First-principles data

Compound	Method	Remark	Result
P-6m2 NbN(10-10) on I4/mmm XeF2(101)	r2SCAN+rVV10	this method failed a lab check: work of separation	work of interfacial separation 0.409 J m-2
orthorhombic CaAg(001) on a cubic Fe(110) substrate, lattice match 2	r2SCAN+rVV10	-	work of interfacial separation 2.41 J m-2; minimum interfacial distance 2.63 angstrom; contact potential difference Φ(CaAg) − Φ(Fe) -1.86 eV
orthorhombic BaTiO₃(100) on a tetragonal BiOF(001) substrate	r2SCAN+rVV10	-	work of interfacial separation 0.918 J m-2; minimum interfacial distance 2.07 angstrom; interface dipole 0.867 eV
Pnma TcP3(100) on P-3m1 MgAl2C2(10-11)	r2SCAN+rVV10	-	work of interfacial separation 1.31 J m-2; minimum interfacial distance 1.83 angstrom; interface dipole 2.23 eV
cubic SrO(100) on a tetragonal CaCrO₄(101) substrate	r2SCAN+rVV10	-	work of interfacial separation 0.835 J m-2; minimum interfacial distance 2.23 angstrom; interface dipole -0.204 eV
trigonal ZrTe₂(0001) on a tetragonal CoPt(101) substrate	r2SCAN+rVV10	-	work of interfacial separation 1.12 J m-2; minimum interfacial distance 2.57 angstrom; contact potential difference Φ(ZrTe₂) − Φ(CoPt) -0.0350 eV
hexagonal Ti₂AlN(0001) on a trigonal Ti₆O(0001) substrate	r2SCAN+rVV10	-	work of interfacial separation 4.88 J m-2; minimum interfacial distance 2.93 angstrom; contact potential difference Φ(Ti₂AlN) − Φ(Ti₆O) 0.216 eV
cubic Ta(110) on a cubic LaMg₃(111) substrate, lattice match 3	r2SCAN+rVV10	-	work of interfacial separation 2.47 J m-2; minimum interfacial distance 2.74 angstrom; contact potential difference Φ(Ta) − Φ(LaMg₃) 1.97 eV